Computed values

Q: What does r2SCAN meta-GGA give for Yb<sub>3</sub>Ag<sub>2</sub>Al<sub>7</sub> [R-3m, #166]?
A: The ⟨q<sub>Bader</sub>⟩(Yb) is 1.28 e, the ⟨q<sub>Bader</sub>⟩(Ag) is -1.47 e and the ⟨q<sub>Bader</sub>⟩(Al) is -0.13 e.

Q: What does r2SCAN meta-GGA give for ScIrIn<sub>5</sub> [P4/mmm, #123] (remark: metallic, and in good metals electrons carry most of the heat)?
A: The Pugh's ratio B/G is 2.59, the longitudinal speed of sound is 3.87 km s⁻¹, the shear wave velocity is 1.96 km s⁻¹, the mean sound speed is 2.19 km s⁻¹, the θ<sub>D</sub> is 233 K and the minimum lattice thermal conductivity is 0.55 W/(m·K).